Simulation summary

substitutional Mn at a site 3.8 Å below the Ir(100) surface / rev-vdW-DF2 (remark: the real surface reconstructs, unlike this one) / vertical offset of Mn above the highest atoms of the clean substrate: -3.79 Å / Mn displacement from the ideal lattice site: 0.02 Å / r(Mn–nearest Ir): 2.70 Å / q_Bader(Mn): 0.78 e / change in the slab's magnetic moment: 1.8 μB / largest atomic displacement in the host lattice: 0.03 Å